At the PBE0-D3(BJ)/SMD//B3LYP-D4 level, Si–O bond cleavage at SiF2-O in the SiF2O(SiH2O)2 ring (a cluster model of strained SiO2) by HF in aqueous solution (associative pathway, 3 additional explicit waters, etchant concentration 1 mol/L) (remark: this method missed its lab check) shows an overall free-energy barrier ΔG‡ (25 °C, largest climb from the reactants or any earlier minimum) of 45.2 kJ/mol and a lg(k/s⁻¹) per bond from Eyring theory at 25 °C and c(etchant) = 1 mol/L of 4.9.